Task: estimate the HSE06+SOC result for Hg0.125Cd0.875S0.25Se0.75/CdSTe (Te fraction 0.5625), pseudomorphic on ZnTe(001).
Answer: electron barrier from the first layer into the second 0.447 eV, hole barrier from the first layer into the second -0.501 eV, computed first layer's gap 1.254 eV and computed second layer's gap 1.200 eV

Q: What does r²SCAN+rVV10 with HSE06 band edges give for I41/amd Sn(100) on Cmc21 Si2N2O(100) (remark: this method failed a lab check: a barrier's change between two metals on one substrate)?
A: The electron barrier is 3.72 eV and the hole barrier is 2.93 eV.

Q: What does r²SCAN+rVV10 give for cubic MgO (100)/cubic Au (100) (remark: this method missed its lab check)?
A: The static permittivity of the film's bulk crystal along the normal is 9.38 and the electronic permittivity of the film's bulk crystal along the normal is 3.01.

Task: estimate the r²SCAN+rVV10 result for Ru (0001) on top of sinoite-type Si2N2O (110).
Answer: spacing 1.95 Å

Q: What does r²SCAN+rVV10 with HSE06 band edges give for the 2D heterostructure Mo0.75W0.25Te2/PbI2 (remark: this method failed a lab check: barrier for holes)?
A: The hole barrier from the lower sheet into the upper is -1.792 eV.

Q: What does r²SCAN+rVV10 give for cubic TmMg (100)/tetragonal Zn3P2 (001)?
A: The shortest distance across is 2.61 Å and the interface dipole is -0.70 eV.

Q: What does r²SCAN+rVV10 give for rhombohedral SrSn2As2 (0001)/InSe (0001) [P-6m2]?
A: The shortest distance across is 3.81 Å and the interface dipole is -0.51 eV.

Q: What does DFT (r2SCAN) give for Ru2Si on InAs(110)?
A: The interface energy is 1.12 J/m².

Task: estimate the r²SCAN with HSE06 band edges result for Nb3Fe in contact with amorphous ZrO2 (remark: a learned potential made the glass; doubtful).
Answer: hole barrier 4.06 eV

Q: What does HSE06+SOC give for GaSb/Hg0.4375Mg0.5625Se0.8125Te0.1875, pseudomorphic on GaSb(110)?
A: The hole barrier from the first layer into the second is 1.292 eV, the computed first layer's gap is 0.593 eV and the computed second layer's gap is 1.411 eV.

Q: What does r²SCAN with HSE06 band edges give for Ta2Co on 6H-SiC(000-1) (remark: this method failed its lab check)?
A: The electron barrier is 1.50 eV and the hole barrier is 1.40 eV.

Task: estimate the r²SCAN+rVV10 result for hexagonal La (0001)/trigonal Ge2Sb2Te5 (0001).
Answer: shortest distance across 3.02 Å and interface dipole -1.08 eV

Task: estimate the HSE06+SOC result for AlAsP (P fraction 0.9375)/Al0.5625Ga0.4375P0.875Sb0.125, pseudomorphic on AlAs0.0625P0.9375(001).
Answer: electron barrier from the first layer into the second 0.202 eV, hole barrier from the first layer into the second -0.728 eV, computed first layer's gap 2.207 eV and computed second layer's gap 1.681 eV

Q: What does r²SCAN+rVV10 give for P63/mmc Er(10-10) on Pnma GeS(100)?
A: The shortest distance across is 2.66 Å and the interface dipole is -0.25 eV.

Task: estimate the r²SCAN+rVV10 result for tetragonal TiAl3 (101)/monoclinic Y2SiO5 (11-1) (remark: this method failed a lab check: work of separation).
Answer: work of separation 1.45 J/m²

Task: estimate the HSE06+SOC result for ZnMgSe (Zn fraction 0.1875)/Zn0.125Cd0.875S0.5625Se0.4375, pseudomorphic on InP(110).
Answer: electron barrier from the first layer into the second -0.978 eV, hole barrier from the first layer into the second -0.442 eV, computed first layer's gap 3.213 eV and computed second layer's gap 1.793 eV

Q: What does a dielectric-dependent hybrid+SOC give for β-Al0.75Ga1.25O3/β-Al1.25Ga0.75O3 on β-AlGaO3(001) (remark: this method failed a lab check: barrier for holes)?
A: The hole barrier from the first layer into the second is 0.151 eV.

Q: What does r²SCAN+rVV10 give for tetragonal Ti4O5 (101)/TiO2 (101) [I41/amd]?
A: The shortest distance across is 1.96 Å and the interface dipole is -1.71 eV.

Task: estimate the r²SCAN+rVV10 result for Cmc21 Cs2Se3(110) on I-42d CaGeN2(100).
Answer: work of separation 0.68 J/m², shortest distance across 1.84 Å and interface dipole -0.88 eV

Task: estimate the DFT (r2SCAN) result for crystalline MoAlN2 in contact with amorphous HfO2 (remark: a learned potential made the glass).
Answer: work function of the parted electrode 3.031 eV and unrelaxed work of separation 2.702 J/m²

Q: What does r²SCAN+rVV10 with HSE06 band edges give for the rhombohedral ScAlCO (01-12)/cubic Bi4Si3O12 (100) heterointerface?
A: The valence offset (film less substrate) is 2.56 eV.

Task: estimate the DFT (r2SCAN) result for crystalline NiRu in contact with amorphous HfO2, with 2 interfacial O atoms per nm² (remark: a learned potential made the glass; this method failed its lab check).
Answer: effective work function 5.018 eV

Task: estimate the r²SCAN+rVV10 result for Fm-3m LaN(100) on Fd-3m C(100).
Answer: shortest distance across 1.30 Å

Task: estimate the r²SCAN+rVV10 result for CuAu (101) on top of anti-CdI2-type Nb2C (01−11).
Answer: work of separation 2.93 J/m², work of adhesion (at most twice the metal's surface energy) 2.81 J/m², contact angle 0 degrees and spacing 2.16 Å